[harmonic transition-state theory on RPBE//rev-vdW-DF2] dissociation of adsorbed CH₃OH into adsorbed CH₂OH and H on Cl-precovered Rh(111) (6.0 Cl atoms per nm²), lateral cell area: 1.01 nm²: log10 of the forward rate constant in s⁻¹ (200 °C) = 3.1, log10 of the forward rate constant in s⁻¹ (300 °C) = 4.7, log10 of the forward rate constant in s⁻¹ (400 °C) = 5.8, log10 of the backward rate constant in s⁻¹ (300 °C, per site at unit coverages) = 8.5
[harmonic transition-state theory on optB88-vdW//rev-vdW-DF2] the reaction MoHCp(CO)2* → MoH(CO)2* + (Cp)* on Mo(110) (remark: the same calculation in rev-vdW-DF2 missed its lab check on barriers; a lower path, on which other bonds change too, may exist; DFT didn't follow the whole path): log10 of the forward rate constant in s⁻¹ (200 °C) = -6.6, log10 of the forward rate constant in s⁻¹ (300 °C) = -3.1, log10 of the forward rate constant in s⁻¹ (400 °C) = -0.5, log10 of the backward rate constant in s⁻¹ (300 °C, per site at unit coverages) = -1.2
[harmonic transition-state theory on RPBE//rev-vdW-DF2] elementary step CH₃CH₂C(O)CHCHCHCH* + O* → CH₃CH₂C(O)CHCHCHC* + OH* on Ru(0001): log10 of the forward rate constant in s⁻¹ (200 °C, per site at unit coverages) = -2.4, log10 of the forward rate constant in s⁻¹ (300 °C, per site at unit coverages) = 0.4, log10 of the forward rate constant in s⁻¹ (400 °C, per site at unit coverages) = 2.3, log10 of the backward rate constant in s⁻¹ (300 °C, per site at unit coverages) = 3.1
[harmonic transition-state theory on optB88-vdW//rev-vdW-DF2] elementary step CH₃C* + O* → CH₂C* + OH* on Ir(211) (remark: the same calculation in rev-vdW-DF2 missed its lab check on barriers): log10 of the forward rate constant in s⁻¹ (200 °C, per site at unit coverages) = -1.1, log10 of the forward rate constant in s⁻¹ (300 °C, per site at unit coverages) = 1.2, log10 of the forward rate constant in s⁻¹ (400 °C, per site at unit coverages) = 2.9, log10 of the backward rate constant in s⁻¹ (300 °C, per site at unit coverages) = 3.1